{"compound": "Cd5S3Se2", "space_group": "Cm", "method": "LDA", "reciprocal of the direction-averaged inverse hole effective mass [m_e]": 0.172}
{"compound": "monoclinic In2AlPAs2", "space_group": "#6", "system": "on the lattice of In2GaPAs2", "method": "PBEsol", "reciprocal of the direction-averaged inverse hole effective mass [m_e]": 0.090, "median of the energy distribution of optical transitions [eV]": 3.748}
{"compound": "Ba2SrZr2TiO9", "space_group": "P-3m1", "method": "mTASK", "remark": "doubtful", "reciprocal of the direction-averaged inverse hole effective mass [m_e]": 1.274}
{"compound": "trigonal LaYSn2Sb2O12", "space_group": "#157", "method": "TM", "reciprocal of the direction-averaged inverse hole effective mass [m_e]": 3.006}
{"compound": "rhombohedral InAl4As4Sb", "space_group": "#160", "system": "+0.5% biaxial strain in the (0001) plane", "method": "r2SCAN", "reciprocal of the direction-averaged inverse hole effective mass [m_e]": 0.261, "strain energy per atom [meV/atom]": 0.561, "mean in-plane normal stress in the tension-positive convention [GPa]": 0.722}
{"compound": "triclinic C6H12S2", "space_group": "#2", "method": "r2SCAN", "remark": "doubtful", "reciprocal of the direction-averaged inverse hole effective mass [m_e]": 5.200}
{"compound": "rhombohedral AlB6As7", "space_group": "#146", "method": "r2SCAN", "reciprocal of the direction-averaged inverse hole effective mass [m_e]": 0.227}
{"compound": "tetragonal calcium hafnium oxide (Ca4Hf3O10)", "space_group": "#139", "method": "AM05", "reciprocal of the direction-averaged inverse hole effective mass [m_e]": 1.329}
{"compound": "monoclinic C2I4O2Pt2", "space_group": "#15", "system": "at 1 GPa", "method": "rev-vdW-DF2", "remark": "doubtful", "reciprocal of the direction-averaged inverse hole effective mass [m_e]": 1.747}
{"compound": "Pb5MgSe3S3", "space_group": "P4/mmm", "method": "r2SCAN", "reciprocal of the direction-averaged inverse hole effective mass [m_e]": 0.173, "G_VRH [GPa]": 23.46, "VRH Young's modulus [GPa]": 60.99, "elastic tensor component C11 [GPa]": 93.57, "elastic tensor component C12 [GPa]": 51.22}
{"compound": "ZnBAsO5", "space_group": "P3121", "method": "PBEsol", "remark": "doubtful", "reciprocal of the direction-averaged inverse hole effective mass [m_e]": 1.625}
{"compound": "monoclinic calcium tin iodide (CaSnI4)", "space_group": "#12", "method": "LDA", "reciprocal of the direction-averaged inverse hole effective mass [m_e]": 0.504}
{"compound": "PbTl2Se2O8", "space_group": "R-3m", "method": "MS0", "remark": "doubtful", "reciprocal of the direction-averaged inverse hole effective mass [m_e]": 2.490}
{"compound": "triclinic C5H8BrIN2OTe", "space_group": "#2", "method": "HSE06+D3(BJ)", "remark": "doubtful", "reciprocal of the direction-averaged inverse hole effective mass [m_e]": 3.139}
{"compound": "orthorhombic Sr2BiPO6", "space_group": "#36", "method": "r2SCAN", "remark": "doubtful", "reciprocal of the direction-averaged inverse hole effective mass [m_e]": 5.966}
{"compound": "MoSeTe", "system": "sheet", "method": "PBEsol", "reciprocal of the direction-averaged inverse hole effective mass [m_e]": 0.849, "in-plane ⟨Y_2D⟩ [N/m]": 100.9}
{"compound": "MgInAsSe", "space_group": "R3m", "method": "r2SCAN", "reciprocal of the direction-averaged inverse hole effective mass [m_e]": 0.183, "G_VRH [GPa]": 22.49, "VRH Young's modulus [GPa]": 59.08, "elastic tensor component C11 [GPa]": 93.19, "elastic tensor component C12 [GPa]": 39.01}
{"compound": "tetragonal mercury magnesium sulfide (HgMg4S5)", "space_group": "#82", "system": "+4.5% uniaxial strain along [110]", "method": "r2SCAN", "reciprocal of the direction-averaged inverse hole effective mass [m_e]": 0.723, "strain energy per atom [meV/atom]": 6.477, "uniaxial normal stress (compression negative) [GPa]": 2.077}
{"compound": "cubic BTO", "system": "-2.4% biaxial strain in the (001) plane, other dimensions held", "method": "PBEsol", "remark": "doubtful", "reciprocal of the direction-averaged inverse hole effective mass [m_e]": 1.115}
{"compound": "tetragonal cesium potassium sulfide (CsK3S2)", "space_group": "#115", "method": "r2SCAN", "reciprocal of the direction-averaged inverse hole effective mass [m_e]": 2.294, "G_VRH [GPa]": 6.64, "VRH Young's modulus [GPa]": 17.80, "elastic tensor component C11 [GPa]": 28.36, "elastic tensor component C12 [GPa]": 15.64}
{"compound": "orthorhombic C4H11NO2Se", "space_group": "#31", "method": "r2SCAN+D3(BJ)", "reciprocal of the direction-averaged inverse hole effective mass [m_e]": 1.379}
{"compound": "TaOI3", "space_group": "C2/m", "method": "rev-vdW-DF2", "remark": "doubtful", "reciprocal of the direction-averaged inverse hole effective mass [m_e]": 0.866}
{"compound": "tetragonal Ga2Se2Te", "space_group": "#109", "system": "-0.5% biaxial strain in the (100) plane", "method": "PBEsol", "reciprocal of the direction-averaged inverse hole effective mass [m_e]": 0.387, "strain energy per atom [meV/atom]": 0.343, "mean in-plane normal stress in the tension-positive convention [GPa]": -0.262}
{"compound": "monoclinic Cu2SiSe3", "space_group": "#14", "method": "PBEsol", "reciprocal of the direction-averaged inverse hole effective mass [m_e]": 1.041}